DFT results

Formula & Symmetry & Case & Theory & Remark & Result & experiment \\
\hline
tetragonal Ni8Sb & I4/mmm, No. 139 & (100) slab, film 11.3 angstroms in thickness & HSE12s & doubtful & work function Φ 3.91 eV & - \\
tetragonal Y2Ni4CuAs3 & P-4m2, No. 115 & neutral antisite nickel on the arsenic sublattice (5-fold site), periodic cell with 30 atoms & LDA & doubtful: the average over energy may be far from the value at the Fermi level itself, and can even change the other way & DOS within ~0.4 eV of EF 0.655 states/eV per atom & - \\
trigonal CoCuSnBi & P3m1, No. 156 & (11-20) slab, film 6.1 angstroms in thickness & BEEF-vdW & doubtful: it includes the strain energy of another functional's geometry & surface formation energy 0.91 J/m^2 & - \\
monoclinic TiCu3O4 & P2/m, No. 10 & neutral vacant oxygen site (3-fold site), vs. pure elements, 32 atoms/cell & PBEsol & - & energy of formation 3.86 eV & - \\
orthorhombic ZnSiPAs & I212121, No. 24 & bismuth-for-phosphorus substitution, on 1 of 8 sublattice sites & PET-OMAD-S (machine-learned potential) & - & substitutional energy 1.64 eV & - \\
TiTa2NbC4 & P4mm & (110) surface, 4.4 Å film & HSEsol & - & DOS within ~0.2 eV of EF 0.244 states/eV per atom & - \\
NiHfAs2 & - & film with its surfaces parallel to the (100) planes, around 10 Å in thickness, indices relative to the ordered structure's axes, outermost As exchanged for Sb & r2SCAN & - & DOS within ~0.2 eV of EF 0.626 states/eV per atom & - \\
monoclinic ScZr5N6 & C2/m, No. 12 & (010) slab, film 14.5 angstroms in thickness & r2SCAN+D3(BJ) & - & surface formation energy 3.37 J/m^2 & - \\
triclinic Mg3ZnGa2P2N8 & P1, No. 1 & - & r2SCAN+D3(BJ)-ATM & - & hole effective mass mh* harmonically averaged over directions 1.332 m_0; maximum phonon frequency at Γ (simulation cell) 943.7 1/cm; excess enthalpy over a mechanical mixture of Pmn21 Mg2GaPN4 and Pmn21 Zn2GaPN4 -1.923 meV atom⁻¹ & - \\
tetragonal Sc2HfGe2 & P4/mbm, No. 127 & (100) slab, film 10.7 angstroms in thickness & PBEsol & - & surface formation energy 2.01 J/m^2 & - \\
orthorhombic WTe2 & Pmn21, No. 31 & - & rVV10 & - & formation energy from the elements -0.01 eV per atom & formation enthalpy = -0.131 eV/atom (single crystal, 298.15 K, fluorine combustion calorimetry) \\
orthorhombic In7GaP4As4 & Pmm2, No. 25 & sulfur-for-arsenic substitution (next to 4 In), on 1 of 8 sublattice sites & HSE06 & doubtful: it includes the strain energy of another functional's geometry & substitutional energy 0.47 eV & - \\
orthorhombic Ti13Si3 & Pmm2, No. 25 & arsenic-for-silicon substitution (site 3 of 3), on 1 of 6 sublattice sites & r2SCAN+SOC & - & DOS within ~0.4 eV of EF 1.019 states/eV per atom & - \\
cubic Nb6IrSn & Pm-3, No. 200 & arsenic-for-tin substitution, on 1 of 4 sublattice sites & PBEsol & - & substitutional energy -0.65 eV & - \\
tetragonal Fr2VOF5 & I4mm, No. 107 & nitrogen-for-oxygen substitution, on 1 of 4 sublattice sites & r2SCAN & doubtful: the run may have ended in a false, metastable or unconverged electronic or spin state & substitutional energy 5.58 eV & - \\
monoclinic Ga8PAs4Sb3 & Cm, No. 8 & neutral antisite antimony on the arsenic sublattice (site 2 of 4), vs. pure elements, 32 atoms/cell & PBEsol & - & energy of formation 0.44 eV & - \\
AuAg4 & - & film with its surfaces parallel to the (10-11) planes, ~10 Å slab cut parallel to {733} of the cubic parent structure, with In occupying the outermost Ag sites & r2SCAN & - & DOS within ~0.2 eV of EF 0.316 states/eV per atom & - \\
CaIn2Ge2 & P-3m1 & Na substituting for Ca, 1 in 6 & r2SCAN+SOC & - & substitutional energy 1.41 eV & - \\
cubic HfCoNiIn & F-43m, No. 216 & (110) slab, film 6.6 angstroms in thickness & HSE06 & - & net spin moment 0.29 μB per atom & - \\
trigonal LaAlWO6 & P312, No. 149 & (11-20) slab, film 7.6 angstroms in thickness & r2SCAN+D3(BJ) & - & E_vac − E_CBM 3.75 eV & - \\
Sc4PtCu2Ga & R-3m & - & r2SCAN & - & cell volume per atom 17.6 Å3/atom & - \\
lapieite (CuNiSbS3) & - & - & r2SCAN & - & theoretical lowest direct bandgap 0.497 eV & - \\
tetragonal V4WIr5 & P4/mmm, No. 123 & (110) slab, film 7.7 angstroms in thickness & HSE06 & - & work function Φ 4.88 eV & - \\
Sc2Pd2Sn & R-3m & - & HSE06 & - & DOS within ~0.4 eV of EF 0.196 states/eV per atom & - \\